HSE06 on r²SCAN geometries run on amorphous InGaZnO4 cooled from the melt at 270 K/ps, In atom (bonded to 6 O at 2.12 to 2.32 Å), no defects, quench #2 (remark: such values missed their lab check, which had only other elements; a learned potential made the glass) finished: quadrupole coupling C_Q of ¹¹⁵In = -151 MHz